DFT results

r²SCAN run on SrLu2H4O2 (space group I4/mmm) finished: holes' least distance to the next band, among the states near their edge = 1.77 eV, hole mass in the lightest direction = 0.40 mₑ, hole mass in the heaviest direction = 0.44 mₑ, distance from the holes' edge to the other spin's = 0.00 eV, holes' distance to the next band at their edge = 1.93 eV
r²SCAN run on BiF3 (space group R-3c, #167) (remark: or more) finished: holes' least distance to the next band, among the states near their edge = 3.00 eV, holes' distance to the next band at their edge = 3.00 eV
r²SCAN run on Sr2Ac3N3H4 (space group I4/mmm, #139) finished: holes' least distance to the next band, among the states near their edge = 0.00 eV, hole mass in the lightest direction = 0.53 mₑ, distance from the holes' edge to the other spin's = 0.00 eV, holes' distance to the next band at their edge = 0.00 eV